DFT results

1. monoclinic CsMoO₃ (space group P2₁/m), (001) face, t_film = 14.2 Å: BLYP specific surface energy 0.11 J m⁻²
2. rhombohedral Cu₃Ir (space group R-3m), (11-20) face, t_film = 5.2 Å: LDA (remark: doubtful: it includes the strain energy of another functional's geometry) specific surface energy 2.88 J m⁻²
3. tetragonal CoPt (space group P4/nmm), (100) face, t_film = 10.7 Å: MEAM (force field) specific surface energy 2.22 J m⁻²
4. tetragonal BaGa₃Pt (space group I4mm), (100) face, t_film = 6.7 Å: r2SCAN specific surface energy 0.86 J m⁻²
5. tetragonal MoNb (space group P4/nmm), (100) face, t_film = 9.0 Å: HSE06 (remark: doubtful: it includes the strain energy of another functional's geometry) specific surface energy 2.78 J m⁻²
6. tetragonal Ag₂BaGe₂ (space group I4/mmm), (100) face, t_film = 6.8 Å: optPBE-vdW (remark: doubtful: it includes the strain energy of another functional's geometry) specific surface energy 0.84 J m⁻²
7. tetragonal MnO₄Ti (space group I-4m2), (100) face, t_film = 3.7 Å: vdW-DF-C09 (remark: doubtful: it includes the strain energy of another functional's geometry) specific surface energy 0.88 J m⁻²
8. rhombohedral AlCu₂Ni (space group R3m), (11-20) face, t_film = 5.2 Å: EAM (force field) specific surface energy 1.58 J m⁻²
9. hexagonal CsI₃Ni (space group P6₃/mmc), (10-10) face, t_film = 13.7 Å: PET-OMat-S+D3(BJ) (machine-learned potential) (remark: not the ground state) specific surface energy 0.18 J m⁻²
10. ScNiAl (space group P-62m), (10-10) surface, 5.9 Å film: PBEsol specific surface energy 1.93 J m⁻²
11. monoclinic PRuSe (space group P2₁/c), (010) face, t_film = 5.9 Å: HSE06 (remark: doubtful: it includes the strain energy of another functional's geometry) specific surface energy 1.27 J m⁻²
12. monoclinic AsRuSe (space group P2₁/c), (001) face, t_film = 5.7 Å: r2SCAN specific surface energy 0.87 J m⁻²
13. PbCdZn2Se4 (space group I-4), (100) surface, 12.2 Å film: vdW-DF2 (remark: doubtful: it includes the strain energy of another functional's geometry) specific surface energy 0.55 J m⁻²
14. hexagonal Co₃GeNb₂ (space group P6₃/mmc), (10-10) face, t_film = 8.4 Å: PBEsol specific surface energy 3.06 J m⁻²
15. tetragonal FeIr₂Ti₃ (space group P4/mmm), (101) face, t_film = 14.0 Å: BLYP (remark: doubtful: it includes the strain energy of another functional's geometry) specific surface energy 2.12 J m⁻²
16. tetragonal SbScSr (space group P4/nmm), (100) face, t_film = 9.0 Å: HSE06 (remark: doubtful: it includes the strain energy of another functional's geometry) specific surface energy 0.78 J m⁻²
17. SrCa2Zn3 (space group P4/mmm), (110) surface, 5.2 Å film: BLYP specific surface energy 0.62 J m⁻²
18. LiTl (space group Pm-3m), (110) surface, 7.2 Å film: HISS (remark: doubtful: it includes the strain energy of another functional's geometry) specific surface energy 0.57 J m⁻²
19. cubic CrF₆K₂Na (space group Fm-3m), (110) face, t_film = 8.8 Å: r²SCAN+rVV10 (remark: doubtful: it includes the strain energy of another functional's geometry) specific surface energy 0.63 J m⁻²
20. HfTa2Mn3 (space group P4/mmm), (110) surface, 4.3 Å film: r²SCAN+rVV10 (remark: doubtful: it includes the strain energy of another functional's geometry) specific surface energy 2.58 J m⁻²
21. Rh2AsBi (space group P21/c), (100) surface, 7.6 Å film: HSE06 (remark: doubtful: it includes the strain energy of another functional's geometry) specific surface energy 0.64 J m⁻²
22. trigonal Cd₂S₂TeZn (space group P3m1), (11-20) face, t_film = 6.2 Å: r²SCAN+D3(BJ) specific surface energy 0.39 J m⁻²
23. tetragonal Ga₄InIr₅ (space group P4/mmm), (110) face, t_film = 8.5 Å: r2SCAN specific surface energy 1.55 J m⁻²
24. orthorhombic Cu₅Pd (space group Cmmm), (100) face, t_film = 7.3 Å: PBEsol specific surface energy 1.85 J m⁻²